Simulation summary

Within r2SCAN+rVV10, Cu2Se (Pnnm) is found to have a ΔHf of -0.08 eV per atom. Experimentally, Cu2Se (phase not stated) has a formation enthalpy of -59.4 kJ/mol (298 K). Within r2SCAN meta-GGA, Al₄SiC₄ (Pmmn) is found to have a ΔHf of -0.19 eV per atom. MnSc₂Hf₂N₅ (C2/m) was studied in r2SCAN meta-GGA, where its ΔHf equals -1.82 eV per atom. Cu₇Zr₁₆N₁₆Se₁₂ (R3m) was studied in r2SCAN meta-GGA, where its ΔHf equals -1.47 eV per atom.